* Be2STe3Zn2 [R3m], shear strain of +3.38% between the [11-20] and [0001] directions: PET-MAD-S 1.6 (machine-learned potential) energy relative to the unstrained structure 2.526 meV atom⁻¹, shearing stress 1.019 GPa
* Sr2Bi2O7 (strontium bismuth oxide) [C2/m]: DFT-r2SCAN volume 19.5 Å³/atom
* LaGeTe3 [P-31m]: r2SCAN+D3(BJ) mh* (harmonic average over directions) 0.684 m_e
* C10H8BrN3O2 [P2_1/m], under biaxial strain of +2% in the (001) plane: vdW-DF-cx computed band-gap energy 2.43 eV